{"formula": "Mo", "sg": "Im-3m", "case": "interstitial H paired with Al substituting for Mo, 108-site supercell, pair separation 3.62 Å, 1 common host neighbor, H coordinated by 4 Mo", "xc": "r²SCAN", "shortest H-Mo interatomic distance [Å]": 1.83}